We ran r²SCAN+D3(BJ) on HfTiTeS2Se (P1) and found that its energy of mixing from HfTiS3Se and HfTiTe3Se in the Cm structure is 27.60 meV/atom.